DFT results

At the optB86b-vdW level, the ML InSe/ML Ga₂Te₃ vdW heterostructure (Ga₂Te₃ in the polar α-In₂Se₃ phase) (1×1 on 1×1 unit cells, polar layer strained to match, value with its dipole toward InSe minus value with it pointing away) (remark: not checked against measurements; rough, as the gap is nearly or fully closed; sensitive to the choice of valence shells) shows a ΔE/A of 0.68 meV/Å².
At the rev-vdW-DF2 level, single-layer GaS stacked on polar single-layer CuBiP₂S₆ (commensurate √3×√3 on 1×1 cells, rotated by 30°, strain applied to the polar layer, as its dipole turns from pointing away from GaS to pointing at it) (remark: not checked against measurements) shows a ΔE/A of -0.84 meV/Å², an electrostatic potential step change, top minus bottom vacuum of 0.583 V and a Δ[⟨φ⟩(GaS atoms) − ⟨φ⟩(polar-layer atoms)] of 0.320 V.